DFT results

## monoclinic SnZn2SiN4 [Pc]
r2SCAN+rVV10, from the elastic constants results
compressional wave speed in the polycrystal: 7.17 km/s
polycrystalline transverse sound velocity: 3.94 km/s
elastic Debye temperature: 574 K